With r²SCAN, we obtain for triclinic Cl1 I1 O2 Sb2 [P-1] a magnetization M of 0.00 μB per atom.
With r²SCAN, we obtain for Ra2ZrSe4 [I4/mmm] a magnetization M of 0.00 μB per atom.
With r²SCAN, we obtain for hexagonal In2 Na1 [P63/mmc] a magnetization M of 0.00 μB per atom.
With r²SCAN, we obtain for tetragonal Bi1 La1 S1 [P4/nmm] a magnetization M of 0.00 μB per atom.
Calculations on hexagonal Cs1 P1 Sn1 [P63mc] with rev-vdW-DF2 yield a magnetization M of 0.00 μB per atom.
Calculations on CsBa2HfS4Cl [I4/mcm] with r2SCAN+rVV10 yield a magnetization M of 0.00 μB per atom.
With r²SCAN, we obtain for monoclinic Cl1 Ge1 I1 [P21/m] a magnetization M of 0.00 μB per atom.
With r²SCAN, we obtain for monoclinic Mg1 P4 [P21/c] a magnetization M of 0.00 μB per atom.
Calculations on rhombohedral Ba1 F1 Ga1 H4 [R3] with r²SCAN yield a magnetization M of 0.00 μB per atom.
With r²SCAN, we obtain for pyrochlore Sc2Ge2O7 a magnetization M of 0.00 μB per atom.
Calculations on tetragonal H2 Na1 Pd1 [P4/mmm] with r²SCAN yield a magnetization M of 0.00 μB per atom.
With r2SCAN+rVV10, we obtain for antifluorite Na2Te a magnetization M of 0.00 μB per atom.
Calculations on CuAsSe3 [P-31m] with r²SCAN yield a magnetization M of 0.00 μB per atom.
With optB86b-vdW, we obtain for orthorhombic BeSiN2 a magnetization M of 0.00 μB per atom.
Calculations on tetragonal H4 Li1 Pd4 [I4/m] with r²SCAN yield a magnetization M of 0.00 μB per atom.
With r2SCAN+rVV10, we obtain for (H3O)UVO6 [P21/c] a magnetization M of 0.00 μB per atom.